Calculated properties

| formula | space group | case | theory | remark | result | measured |
|---|---|---|---|---|---|---|
| BiS2 | C2/m | - | rev-vdW-DF2 | - | atomic volume 23.9 Å³ per atom | - |
| Ge$_4$ScTi | - | (010)-oriented slab, ~9 Å thick, indexed on the ordered crystal's axes | HSE06 | - | DOS within ~0.2 eV of E$_F$ 0.467 states/eV per atom | - |
| tetragonal Br$_2$Cl$_4$Cs$_2$Ir | I4/mmm | (100) facet, 11.1 Å thick | r2SCAN | - | average nearest-neighbor distance 2.650 Å; film thickness (nucleus to nucleus) 10.78 Å; minimum atomic pair distance r$_{min}$ 2.331 Å | - |
| rocksalt OZn | - | Pt incorporated on the Zn sublattice, on 1 of 27 sublattice sites | LDA | - | calculated largest energy gap near the Fermi level 0.255 eV; calculated energy of the lowest unoccupied state relative to the highest occupied state 0.255 eV | undoped OZn (wurtzite, P63mc): band gap 3.37 eV |
| tetragonal BiIn | I4/m | (100) facet, 12.0 Å thick | PBEsol | - | DOS within ~0.2 eV of E$_F$ 0.557 states/eV per atom | - |
| tetragonal Ir$_2$PdTi$_3$ | P4/mmm | neutral Pd on the Ir site, 24-atom supercell, referenced to the pure elements | PET-OMAD-S (machine-learned potential) | - | E$_f$ 0.64 eV | - |
| CsH2N | P21/m | (010) surface, 10.4 Å film | PBEsol+D3(BJ) | - | ionization potential (IP) 2.95 eV | - |
| monoclinic Ge$_3$Pt$_4$SiTa$_4$ | Cm | - | r2SCAN | - | crystal density 15.15 g/cm^3; average nearest-neighbor distance 2.544 Å; cell length a 8.464 Å; cell length b 7.031 Å; c 7.097 Å; angle β between the conventional lattice vectors a and c 114.7 ° | - |
| orthorhombic ordered Mg$_{0.5}$Cd$_{0.5}$Te | Pmc2$_1$ | (110) facet, 7.9 Å thick | PBEsol | - | ionization potential (IP) 5.59 eV | - |
| tetragonal CaCu$_4$P$_2$ | P4$_2$/mnm | (001) facet, 5.6 Å thick | r2SCAN | - | DOS within ~0.2 eV of E$_F$ 0.269 states/eV per atom | - |
| monoclinic Br$_9$Nb$_2$S$_4$Tl$_5$ | C2/m | Cd incorporated on the Tl sublattice (6-fold site), on 1 of 10 sublattice sites | MACE-MPA-0 (machine-learned potential) | - | ΔE$_{sub}$ 0.37 eV | - |
| tetragonal BiCu$_2$La$_3$O$_8$ | P4mm | Fe incorporated on the Cu sublattice (site 1 of 2), on 1 of 4 sublattice sites | r2SCAN | doubtful | spin polarization near E$_F$ 11.63 %; total spin moment per cell 3.046 μB | - |